Within PBEsol0, Sr2Ca2Sb2Te (space group I4/mmm, #139) is found to have a calculated band gap of 1.5 eV.

C3BrN (space group P2_1/m, #11) (at a pressure of 2 GPa) was studied in HSE06+D3, where its calculated band gap equals 4.5 eV.

Within WC, AuSnP (space group C2, #5) is found to have a calculated band gap of 0.0 eV.

Within DFT-r2SCAN, SnSi2O4 (space group Pmc2_1, #26) is found to have a calculated band gap of 0.0 eV.

Within DFT-r2SCAN, TaTiCu (space group P4/nmm, #129) (cell parameters taken from HfTiCu) is found to have a calculated band gap of 0.0 eV.

S2As2O9 (space group P2_1/c, #14) (at a pressure of 2 GPa) was studied in r²SCAN+D3(BJ)+SOC, where its calculated band gap equals 4.9 eV.

Li2TlNbO4 (space group I-42m) was studied in DFT-HSE06, where its calculated band gap equals 4.3 eV.

Within LAK, ZrPdPtTl (space group F-43m, #216) is found to have a calculated band gap of 0.0 eV.

CdGa4Sb4Se (space group R3m, #160) (+1.6% equibiaxial strain in (0001)) was studied in GW (G0W0@r²SCAN) (remark: doubtful: the result may have an error that comes from the set-up or the analysis), where its calculated band gap equals 0.8 eV.

NbSn2Se2S4 (space group C2/m) (-1.5% biaxial strain in the (001) plane) was studied in TM, where its calculated band gap equals 0.0 eV.

MnN2S2 (space group P-3m1, #164) was studied in GW (G0W0@r²SCAN), where its calculated band gap equals 1.4 eV.

Mo2Cr3C2 (space group C2/m, #12) (uniaxial strain ∥ [100]: +1.2%) was studied in DFT-r2SCAN, where its calculated band gap equals 0.0 eV.